According to rev-vdW-DF2, the reaction Mo(CH2CHCH2)(Cp)* → Mo(CH2CHCH2)* + (Cp)* on Mo(110) (remark: close to its periodic image, so may depend on the cell's size; DFT didn't follow the whole path) has a Mo-C distance in the transition state (breaking bond) of 3.03 Å, a magnitude of the transition state's imaginary frequency (rigid slab) of 152 cm-1, a net Bader charge on the adsorbate in the transition state of -1.88 e and a zero-point correction to the forward barrier of -0.08 eV.